Crystal & Space group & System & Method & Remark & Magnetization M [μ_B/atom] \\
\hline
(001) cubic CmAs surface & Fm-3m, no. 225 & slab thickness = 11.6 Å & HISS & - & 3.50 \\
(100) triclinic intermetallic CoPt₄Cu₅ surface & P-1, no. 2 & slab thickness = 8.5 Å & vdW-DF-C09 & - & 0.27 \\
EuNiSi2 & Cmcm & - & PBEsol & not the ground state & 1.68 \\
SrCaRu2Pb4O12 & P-1 & - & mBEEF & - & 0.20 \\